Calculated properties

HSE06 ΔSCF on r²SCAN geometries gives the Ca$_{\mathrm{Ga}}$-F$_{\mathrm{O}}$ associate in β-gallia (charge 0, on the O site with 3 Ga at 1.84 to 1.94 Å and the Ga site with 6 O at 1.94 to 2.07 Å, atom: O with 2 Ga at 1.79 to 1.80 Å and 1 Ca at 2.15 Å, 2.1 Å from the defect) (remark: such values missed their lab check) a core-level O 1s binding-energy shift (relative to the same site in the perfect crystal) of -0.75 eV and a core-level O 1s binding-energy shift (relative to the mean over O's sites in the perfect crystal) of -0.62 eV.
RPBE predicts that N segregant at the Σ11 (113)[1$\bar{1}$0] STGB in fcc Au (one solute atom per 0.71 nm²) (remark: only its sign in r2SCAN was checked against measurements) has a Rice-Wang change in the work of separation per solute atom (negative if embrittling) (solute at its most stable site on either fracture surface) of -0.92 eV.